Simulation summary

compound, space group, method, "electrons per atom (filled shells, In 5s)", "band centre from the Fermi level (filled shells, In 5s) [eV]", "electrons per atom (filled shells, In 5p)", "band centre from the Fermi level (filled shells, In 5p) [eV]"
orthorhombic La₄FeIn, #71, r2SCAN, 1.2, -5.24, 2.2, -1.22